DFT results

r²SCAN run on orthorhombic CoScH₃ [Cmcm] finished: Debye temperature from elastic constants = 697.1 K
PET-MAD-S 1.6 (machine-learned potential) run on tetragonal Cu₈Sb (100) surface [I4/mmm], 7.8 Å thick film finished: surface energy σ = 1.47 J m⁻²